Within r²SCAN, a Ga atom (bonded to 4 O; 3.23 Å from the defect) at an O vacancy holding one H (charge -1; as H on metal; the missing O was bonded to 3 Ga; nearest metals Ga at 1.6 Å, Ga at 1.7 Å, Ga at 2.2 Å, Ga at 3.2 Å and Ga at 3.3 Å) in amorphous gallium-zinc oxide (5:1 Ga:Zn) (remark: not checked against measurements; a learned potential made the glass; metals trap two of the electrons; without the cell's charged background, about 0.2 eV higher per unit of positive charge; with the core hole its sign may differ) is found to have an initial-state ΔBE(Ga 1s) vs. the Ga mean in the defect-free film of 0.17 eV and a defect-induced initial-state shift in the Ga 1s binding energy of the same atom of 0.00 eV.